{"formula": "a free-standing (001) film of 6 cation layers cut from monoclinic (P21/c) Hf0.5Zr0.5O2", "case": "Hf and Zr in alternate planes, 2×1 cell, bare, doped with 1 Ti for Hf per 53 Å² cell, dopants in the outermost cation layer at the face with the lower vacuum level before doping", "xc": "one-shot HSE06 on r²SCAN+rVV10 orbitals and geometries", "remark": "the same calculation in r2SCAN+rVV10 missed its lab check; includes a lasting rearrangement of the host", "titanium segregation energy E_seg (zero at mid-film, negative = more stable) [eV per Ti]": -0.960}